alpha-Al2O3, complex formed by a Ge substitutional on Al and a missing Al atom, charge -1, spin 1/2, about C1 symmetry, nucleus: Al with 6 O at 1.86 to 1.94 Å, 1.89 Å from the atom with the most spin | HSE06 (remark: the isotropic part lacks core polarization) | smallest-magnitude principal value of the ²⁷Al hyperfine tensor -17.2 MHz | aluminum-27 A-tensor principal value ranked second by magnitude -20.4 MHz | largest-magnitude principal value of the ²⁷Al hyperfine tensor -20.7 MHz